| formula | symmetry | method | result | measured |
|---|---|---|---|---|
| Br₂Ge₃I₄ | P-3m1 | HSE06 | calculated minimum direct energy gap 2.39 eV | - |
| α-strontium hydrogen phosphate | - | HSE06 | calculated minimum direct energy gap 7.17 eV; density ρ 3.49 g/cm^3; energy above the lowest-energy combination of other phases 12 meV/atom | SrHPO4 (phase not stated): density = 3.544 g/cm³ (288 K) |